With PBEsol, we obtain for a free-standing 2D crystal of ReWS$_{2}$Se$_{2}$ an average DOS within approximately ±0.2 eV of the Fermi level of 0.452 states/eV per atom.
Calculations on tetragonal Fe$_{2}$MgB$_{2}$ [I4/mmm, No. 139] (constrained to the LuFe$_{2}$B$_{2}$ lattice) with LDA (VWN) yield an average DOS within approximately ±0.2 eV of the Fermi level of 0.515 states/eV per atom, a spin polarisation in the vicinity of the Fermi level of -20.10 % and a highest spin magnetic moment among all atomic sites of 1.384 μ_B.
With PBE, we obtain for WC-type NbN (ε$_{biax}$ = -2.4% in the (10$\bar{1}$0) plane) an average DOS within approximately ±0.2 eV of the Fermi level of 0.124 states/eV per atom.
With AM05, we obtain for rock-salt LaS [Fm$\bar{3}$m, No. 225] an average DOS within approximately ±0.2 eV of the Fermi level of 0.554 states/eV per atom and a mean carrier speed at the Fermi energy of 7.124 10⁵ m/s.
Calculations on hexagonal Mo$_{3}$TiN$_{4}$ [P$\bar{6}$m2, No. 187] with r2SCAN yield an average DOS within approximately ±0.2 eV of the Fermi level of 0.436 states/eV per atom.
Calculations on PtAg3CuAl3 [P4mm] with PBE yield an average DOS within approximately ±0.2 eV of the Fermi level of 0.281 states/eV per atom.
Calculations on Ta2NbN3 [Cm] with rev-vdW-DF2 yield an average DOS within approximately ±0.2 eV of the Fermi level of 0.054 states/eV per atom.
With PBE, we obtain for Pd3NiGe2Si2 [Pm] (+1.5% uniaxial strain along [100], other dimensions held) an average DOS within approximately ±0.2 eV of the Fermi level of 0.323 states/eV per atom, an energy difference ΔE with respect to the unstrained lattice of 2.285 meV atom⁻¹ and a uniaxial normal stress (compression negative) of 3.078 GPa.
With PBEsol, we obtain for tetragonal NbTiN$_{2}$ [P4/mmm, No. 123] (ε$_{biax}$ = -1.6% in the (001) plane) an average DOS within approximately ±0.2 eV of the Fermi level of 0.442 states/eV per atom, a mean carrier speed at the Fermi energy of 7.973 10⁵ m/s, an energy difference ΔE with respect to the unstrained lattice of 12.25 meV atom⁻¹ and an average in-plane stress (σ$_{xx}$ + σ$_{yy}$)/2 (tensile > 0) of -12.66 GPa.
Calculations on tetragonal NiPtZrSi$_{2}$ [I$\bar{4}$m2, No. 119] with revPBE yield an average DOS within approximately ±0.2 eV of the Fermi level of 0.683 states/eV per atom.
Calculations on Pb2ZrTaO6 [P4/mmm] (-2.25% biaxial strain in the (001) plane, other dimensions held) with r2SCAN yield an average DOS within approximately ±0.2 eV of the Fermi level of 0.422 states/eV per atom, an energy difference ΔE with respect to the unstrained lattice of 22.01 meV atom⁻¹ and an average in-plane stress (σ$_{xx}$ + σ$_{yy}$)/2 (tensile > 0) of -11.50 GPa.
Calculations on orthorhombic Al$_{4}$PtCo$_{2}$Ru [Cmmm, No. 65] with PBEsol yield an average DOS within approximately ±0.2 eV of the Fermi level of 0.364 states/eV per atom.
With r2SCAN+rVV10, we obtain for tetragonal Cr$_{2}$Nb$_{2}$CN [P4mm, No. 99] (+3% [100] uniaxial strain, lateral dimensions fixed) an average DOS within approximately ±0.2 eV of the Fermi level of 0.444 states/eV per atom.
Calculations on rhombohedral VTi$_{4}$CN$_{4}$ [R3m, No. 160] (ε$_{biax}$ = +1.5% in the (0001) plane) with PBE yield an average DOS within approximately ±0.2 eV of the Fermi level of 0.481 states/eV per atom, an energy difference ΔE with respect to the unstrained lattice of 7.127 meV atom⁻¹ and an average in-plane stress (σ$_{xx}$ + σ$_{yy}$)/2 (tensile > 0) of 7.963 GPa.
With PBEsol, we obtain for orthorhombic Pt$_{2}$LaKSb$_{2}$ [Pmm2, No. 25] an average DOS within approximately ±0.2 eV of the Fermi level of 0.560 states/eV per atom.
Calculations on PdAu3Ag [P3m1] (on the lattice of PdAu3In) with r2SCAN yield an average DOS within approximately ±0.2 eV of the Fermi level of 0.310 states/eV per atom.